First-principles data

r2SCAN+rVV10 with HSE06 band edges predicts that an In vacancy defect in AgInGeTe4 (space group I-4) (remark: further charges may be stable) has a unpaired electrons (charge -1) of 0.00, a unpaired electrons (charge -2) of 1 and a unpaired electrons (charge -3) of 0.00.
r2SCAN with HSE06 band edges predicts that Mg replacing Lu in Lu5GaS9 (space group P-1) (Wyck. 2i, x/a = 0.25, y/b = 0.49, z/c = 0.01) (remark: further charges may be stable) has a unpaired electrons (charge 0) of 1 and a unpaired electrons (charge -1) of 0.00.
r2SCAN+rVV10 with HSE06 band edges predicts that Cd on the Te site in ordered Mg0.2Cd0.8Te (space group R3m) (site at 0 0 0.75, multiplicity 3, Wyckoff letter a) (remark: further charges may be stable) has a unpaired electrons (charge +2) of 0.00, a unpaired electrons (charge 0) of 0.00 and a unpaired electrons (charge -1) of 1.
r2SCAN+rVV10 with HSE06 band edges gives O replacing F in (pentafluorophenyl)silver(I) (AgC6F5) (space group Cmcm) (Wyckoff site 8g, x = 0.24, y = 0.4, z = 0.25) a unpaired electrons (charge 0) of 1 and a unpaired electrons (charge -1) of 0.00.
r2SCAN with HSE06 band edges predicts that an O vacancy defect in magnesium selenite (MgSeO3) (space group Pnma) (Wyckoff position 8d at (0.18, 0.08, 0.36)) (remark: further charges may be stable) has a unpaired electrons (charge +2) of 0.00, a unpaired electrons (charge +1) of 1 and a unpaired electrons (charge 0) of 0.00.
r2SCAN with HSE06 band edges gives interstitial H in In6S7 (space group P21/m) (remark: further charges may be stable) a unpaired electrons (charge +1) of 0.00 and a unpaired electrons (charge 0) of 1.
r2SCAN with HSE06 band edges gives the Li interstitial in diamond (carbon) (remark: further charges may be stable) a unpaired electrons (charge +1) of 0.00 and a unpaired electrons (charge 0) of 1.
r2SCAN with HSE06 band edges predicts that Al replacing Zr in alpha-zirconium tungstate (remark: further charges may be stable) has a unpaired electrons (charge 0) of 1 and a unpaired electrons (charge -1) of 0.00.